DFT results

Compound; Symmetry; Functional; States at Fermi level with spin-orbit coupling [per eV per atom]; Cohesive energy with spin-orbit coupling [eV/atom]
hexagonal TaCoNi4; P6/mmm; r²SCAN; 0.52; 5.17